[r2SCAN meta-GGA] YNbN2 [P63/mmc], (11-20) surface, 6.3 Å film: surface energy = 2.39 J/m2
[GGA-PBEsol] orthorhombic SrCuO2, (100) facet, 5.4 Å thick film: surface energy = 1.10 J/m2